Computed values

| Formula | Case | Theory | Remark | Result |
|---|---|---|---|---|
| bare (0001) face of ruthenium | reaction [C6H5O3P]H* + Ru(EtCp)2 → [C6H5O3P]Ru(EtCp)* + EtCpH (Ru(EtCp)2 = bis(ethylcyclopentadienyl)ruthenium) at a full inhibitor layer of phenylphosphonic acid (bound by PhPO3H2 → PC6H6O3* + ½ H2; 1.9 per nm²), 1.57 nm² supercell, gas pressure 10 Pa | transition-state theory on r²SCAN+rVV10 | not checked against measurements; with estimated vibrations | Ea for desorption of the gaseous product (Arrhenius, 250 °C) 2.13 eV; log10 of the frequency factor for desorption of the gaseous product in s⁻¹ at 250 °C 18.7; common logarithm of k_des in s⁻¹ for the volatile product at 250 °C -1.8 |
| amorphous HfO2 surface bearing 6.7 OH groups per nm² | reaction MoOCl4 → MoOCl3* + Cl*, surface cell area 1.19 nm² | HSE06-D3(BJ)//r²SCAN+rVV10 | not checked against measurements; one patch of a glass that a learned potential made; other bonds change too | ΔE, separated reactants → adsorbed products, annealed surface -2.52 eV |
| β-Si3N4(0001) with 6.0 Si-H and 6.0 NH per nm² | reaction Si-H* + MoF6 → Si-F* + MoHF5, 1.50 nm² cell, gas at 10 Pa | transition-state theory on HSE06-D3(BJ)//r²SCAN+rVV10 | r2SCAN+rVV10 missed its lab check on sticking probabilities; includes a rearrangement of the surface; the adsorbed molecule has a nearly broken bond | log10(r_net / s⁻¹) per site at 150 °C, competing reactions neglected -23.6; log10(r_net / s⁻¹) per site at 250 °C, competing reactions neglected -16.9; log10(r_net / s⁻¹) per site at 350 °C, competing reactions neglected -12.4; log10(r_net / s⁻¹) per site at 450 °C, competing reactions neglected -9.1 |
| O-precovered W(110) (θ = 0.5 ML, threefold hollows, 2×1 structure) | reaction MoCl5 → MoCl4* + Cl* at a full inhibitor layer of aniline (bound by aniline → C6H6N* + ½ H2; 3.5 per nm²), less one molecule per cell,, 1.70 nm² supercell, gas pressure 10 Pa | transition-state theory on optB88-vdW//r²SCAN+rVV10 | not checked against measurements; a structure isn't fully relaxed; an unconfirmed saddle; its electronic state is in doubt; the product can fall back, so it assumes a further step that takes 1 s; with estimated vibrations | log10(r_net / s⁻¹) per site at 250 °C, competing reactions neglected -2.2; log10(r_net / s⁻¹) per site at 400 °C, competing reactions neglected -1.7; log10(r_net / s⁻¹) per site at 550 °C, competing reactions neglected -2.4 |
| bare Cu(111) | reaction [C5H7O2]* + HfCp(OMe)3 → OMe* + [C5H7O2]Hf(C5H5)(OMe)2* (HfCp(OMe)3 = (cyclopentadienyl)trimethoxohafnium) at a full inhibitor layer of acetylacetone (enol) (bound by Hacac → C5H7O2* + ½ H2; 2.7 per nm²), 1.48 nm² cell, gas at 10 Pa | transition-state theory on rev-vdW-DF2//r²SCAN+rVV10 | not checked against measurements; a higher saddle may lie on the way; a product has no bond to the surface, and might desorb; an unconfirmed saddle; the product can fall back, so it assumes a further step that takes 1 s; with estimated vibrations | log10(r_net / s⁻¹) per site at 150 °C, competing reactions neglected -10.2; log10(r_net / s⁻¹) per site at 250 °C, competing reactions neglected -9.4; log10(r_net / s⁻¹) per site at 350 °C, competing reactions neglected -10.2 |
| native oxide of molybdenum, modeled as amorphous MoO3 with 4.1 OH per nm² | reaction Hf(MeCp)2Me2 → Hf(MeCp)2Me* + Me* (Hf(MeCp)2Me2 = dimethylbis(methylcyclopentadienyl)hafnium), surface cell area 1.46 nm² | rev-vdW-DF2//r²SCAN+rVV10 | r2SCAN+rVV10 missed its lab check on barriers; from a constrained structure, not a true saddle; one patch of a glass that a learned potential made | reaction barrier from the adsorbed state 0.82 eV; transition-state energy relative to the separated reactants 0.02 eV |
| amorphous SiO2 surface bearing 4.1 OH groups per nm² | reaction O-H* + Hf(NMe2)4 → O-Hf(NMe2)3* + HNMe2 (Hf(NMe2)4 = tetrakis(dimethylamido)hafnium) at a full inhibitor layer of (dimethylamino)dimethyl(octyl)silane (bound by SiMe2(nOct)(NMe2) + H* → SiC10H23* + C2H7N; 2.8 per nm²), surface cell area 1.45 nm² | optB88-vdW//r²SCAN+rVV10 | not checked against measurements; a higher saddle may lie on the way; an unconfirmed saddle; one patch of a glass that a learned potential made; the slab has a lower form | transition-state energy relative to the separated reactants 1.44 eV; reaction barrier from the adsorbed state 2.76 eV |
| bare (111) face of rhodium | reaction [C5H14NSi]* + Ru(EtCp)2 → EtCp* + [C5H14NSi]Ru(EtCp)* (Ru(EtCp)2 = bis(ethylcyclopentadienyl)ruthenium) at a full inhibitor layer of (dimethylamino)trimethylsilane (bound by SiMe3(NMe2) → SiC5H14N* + ½ H2; 2.0 per nm²), surface cell area 0.99 nm² | optB88-vdW//r²SCAN+rVV10 | not checked against measurements; from a constrained structure, not a true saddle; its electronic state is in doubt; r2SCAN+rVV10's magnetism here may be an artefact | transition-state energy relative to the separated reactants 4.84 eV |
| bare C54-TiSi2(001) | reaction Hf(MeCp)2Me(OMe) → Hf(MeCp)2(OMe)* + Me* (Hf(MeCp)2Me(OMe) = methoxo(methyl)bis(methylcyclopentadienyl)hafnium), 1.57 nm² cell, gas at 10 Pa | transition-state theory on optB88-vdW//r²SCAN+rVV10 | r2SCAN+rVV10 missed its lab check on sticking probabilities; a lower, reacted state exists; its electronic state is in doubt; other bonds change too; the product can fall back, so it assumes a further step that takes 1 s; the saddle may be that of another motion; the slab has a lower form; with estimated vibrations | log10(r_net / s⁻¹) per site at 150 °C, competing reactions neglected 4.1; log10(r_net / s⁻¹) per site at 250 °C, competing reactions neglected 4.1; log10(r_net / s⁻¹) per site at 350 °C, competing reactions neglected 3.9; log10(r_net / s⁻¹) per site at 450 °C, competing reactions neglected 1.7 |
| clean TiN(100) surface | reaction Ru(acac)2(CO)2 → C12H13O6Ru* + H* (by C-H scission, with the H going to the surface's N; Ru(acac)2(CO)2 = bis(acetylacetonato)dicarbonylruthenium) at a full inhibitor layer of bis(dimethylamino)dimethylsilane (bound by SiMe2(NMe2)2 → SiC4H12N* + C2H6N*; 1.1 per nm²), less one molecule per cell,, 1.78 nm² supercell, gas pressure 10 Pa | transition-state theory on optB88-vdW//r²SCAN+rVV10 | not checked against measurements; the product can fall back, so it assumes a further step that takes 1 s; with estimated vibrations | log10(r_net / s⁻¹) per site at 150 °C, competing reactions neglected -13.2; log10(r_net / s⁻¹) per site at 250 °C, competing reactions neglected -10.8; log10(r_net / s⁻¹) per site at 350 °C, competing reactions neglected -9.1 |
| native-oxide model for ruthenium consisting of a disordered RuO2 layer on Ru(0001) with 3.8 OH per square nanometre | reaction MoCl5 → MoCl4* + Cl* at a full inhibitor layer of acetylacetone (enol) (bound by Hacac + OH* → C5H7O2* + H2O; 2.5 per nm²), less one molecule per cell,, 1.57 nm² supercell, gas pressure 10 Pa | transition-state theory on optB88-vdW//r²SCAN+rVV10 | not checked against measurements; a structure isn't fully relaxed; its electronic state is in doubt; one patch of a glass that a learned potential made; the product can fall back, so it assumes a further step that takes 1 s; with estimated vibrations | log10(r_net / s⁻¹) per site at 250 °C, competing reactions neglected 2.0; log10(r_net / s⁻¹) per site at 400 °C, competing reactions neglected 1.6; log10(r_net / s⁻¹) per site at 550 °C, competing reactions neglected 0.3 |
| a-WO3 with 4.1 OH/nm² (W native oxide model) | reaction Ru(chd)(CO)3 → C9H7O3Ru* + H* (by C-H scission; Ru(chd)(CO)3 = tricarbonyl(1,3-cyclohexadiene)ruthenium), surface cell area 1.46 nm² | r²SCAN+rVV10 | this method missed its lab check on barriers; a higher saddle may lie on the way; an unconfirmed saddle; one patch of a glass that a learned potential made | reaction barrier from the adsorbed state 2.07 eV; transition-state energy relative to the separated reactants 1.27 eV |
| distorted cubic TaN(100), bare | (cyclopentadienyl)tris(dimethylamido)hafnium adsorbed, 1.54 nm² supercell, gas pressure 10 Pa | transition-state theory on rev-vdW-DF2//r²SCAN+rVV10 | not checked against measurements; a structure isn't fully relaxed; includes a rearrangement of the surface; its electronic state is in doubt; the ideal slab's distortion is peculiar to this cell | log₁₀ of the equilibrium fractional surface coverage of the undissociated molecule at 250 °C, reactions excluded 0.0 |
| hydroxylated wz-ZnO(0001) slab with a bridging OH surface density of 5.6 nm⁻² | reaction MoCl5 → MoCl4* + Cl* at a full inhibitor layer of aniline (bound by aniline + OH* → C6H6N* + H2O; 4.9 per nm²), surface cell area 1.44 nm² | HSE06-D3(BJ)//r²SCAN+rVV10 | not checked against measurements; a structure isn't fully relaxed; from a constrained structure, not a true saddle; the polar slab has an unscreened field | transition-state energy relative to the separated reactants 6.38 eV; ΔE‡ shift of the TS level by the inhibitor (inhibited − uninhibited, best site on each) 11.08 eV |
| hydroxylated m-ZrO2(-111) with 4.5 × 10¹⁴ bridging OH/cm² | reaction O-H* + Ru(EtCp)(dmpd) → O-Ru(dmpd)* + EtCpH (Ru(EtCp)(dmpd) = (2,4-dimethylpentadienyl)(ethylcyclopentadienyl)ruthenium), 1.33 nm² supercell, gas pressure 10 Pa | transition-state theory on optB88-vdW//r²SCAN+rVV10 | r2SCAN+rVV10 missed its lab check on sticking probabilities; crowded by its periodic images | lg(k/s⁻¹) for the reaction starting from the adsorbed state, 250 °C -0.8 |
| Si(110), with one H on each top Si atom | reaction Ge2H6 → GeH2(GeH3)* + H* (opening one of the surface's Si-Si bonds), 1.25 nm² cell, gas at 10 Pa | transition-state theory on HSE06-D3(BJ)//r²SCAN+rVV10 | r2SCAN+rVV10 missed its lab check on sticking probabilities; a higher saddle may lie on the way; other bonds change too; the product can fall back, so it assumes a further step that takes 1 s | log10(r_net / s⁻¹) per site at 150 °C, competing reactions neglected -22.6; log10(r_net / s⁻¹) per site at 250 °C, competing reactions neglected -18.2; log10(r_net / s⁻¹) per site at 350 °C, competing reactions neglected -16.3; log10(r_net / s⁻¹) per site at 450 °C, competing reactions neglected -15.7 |